Calculated properties

crystal & symmetry & system & functional & remark & result \\
\hline
strontium peroxide & Cmcm, No. 63 & point defect $\mathrm{Y_{Sr}}$, 1 out of 12 & PBEsol+SOC & - & total magnetization of the cell 1 μ_B; highest spin magnetic moment among all atomic sites 0.408 μ_B; largest single-atom μ$_{orb}$ (magnitude) 0.000 μ_B \\
double perovskite Sr$_2$AlSbO$_6$ & - & point defect $\mathrm{V_{Sb}}^{0}$, cell size N$_{atoms}$ = 40 & B3LYP & doubtful & total magnetization of the cell 5 μ_B \\
InGa$_2$Al$_3$P$_6$ & P3m1, No. 156 & point defect $\mathrm{V_{Ga}}^{0}$ (site 2 of 2), cell size N$_{atoms}$ = 48 & WC & doubtful & total magnetization of the cell 1.017 μ_B \\
Mn$_2$Cr$_3$AlS$_8$ & R-3m, No. 166 & point defect $\mathrm{V_{Mn}}^{0}$, cell size N$_{atoms}$ = 28 & DFT (r2SCAN) & doubtful: the moment doesn't fit the electron count, so bands are partly filled on this k-mesh & total magnetization of the cell 2.778 μ_B; highest spin magnetic moment among all atomic sites 4.202 μ_B \\
LT-TiPtGe & - & vanadium substitutional on Ge, 25% V substitution & PBEsol+SOC & doubtful: the moment doesn't fit the electron count, so bands are partly filled on this k-mesh & total magnetization of the cell 1.476 μ_B; highest spin magnetic moment among all atomic sites 1.506 μ_B; largest single-atom μ$_{orb}$ (magnitude) 0.054 μ_B \\
Zr2N2O & C2/m & neutral Zr vacancy (5-fold site), 30-atom cell & DFT (PBEsol) & - & total magnetization of the cell 2 μ_B; highest spin magnetic moment among all atomic sites 0.354 μ_B \\
pyrochlore-type indium disilicate & - & point defect $\mathrm{As_{O}}$ (4-fold site), 1 out of 28 & TASK & - & total magnetization of the cell 1 μ_B; highest spin magnetic moment among all atomic sites 0.222 μ_B \\
Ir$_2$RhCo$_4$Ni & P4/mmm, No. 123 & point defect $\mathrm{Rh_{Ir}}^{0}$ (next to 8 Co and 4 Ni), cell size N$_{atoms}$ = 32 & DFT (PBEsol) & doubtful & total magnetization of the cell 20.43 μ_B \\
cesium tetrachloromanganate(II) & C2/m, No. 12 & point defect $\mathrm{Au_{Mn}}$, 1 out of 4 & DFT (r2SCAN) & - & total magnetization of the cell 4.001 μ_B; highest spin magnetic moment among all atomic sites 4.504 μ_B \\
thortveitite (scandium disilicate) & C2/m, No. 12 & point defect $\mathrm{Gd_{Sc}}$, 1 out of 8 & DFT (PBEsol) & - & total magnetization of the cell 7 μ_B; highest spin magnetic moment among all atomic sites 6.846 μ_B \\
Na3Fe3Se6H2O22 & P1 & close pair & LDA+U & - & total magnetization of the cell 13 μ_B; highest spin magnetic moment among all atomic sites 4.135 μ_B \\
tetragonal magnesium orthotitanate & - & point defect $\mathrm{Bi_{Ti}}$, 1 out of 4 & DFT (r2SCAN) & doubtful: the moment doesn't fit the electron count, so bands are partly filled on this k-mesh & total magnetization of the cell 0.798 μ_B; highest spin magnetic moment among all atomic sites 0.144 μ_B \\